DFT results

compound & symmetry & system & functional & remark & ⁹¹Zr anisotropic hyperfine coupling constant b (A∥ = a + 2b) [MHz] \\
\hline
monoclinic ZrO2 & P21/c & Ge on Zr's site next to Si on Zr's site, charge +1, spin 1/2, about C1 symmetry, nucleus: Zr with 7 O at 2.04 to 2.27 Å, 2.25 Å from the atom with the most spin & r2SCAN on HSE06 geometries & the isotropic part lacks core polarization; in a test radical the isotropic part was over 25% off the all-electron value & 0.29 \\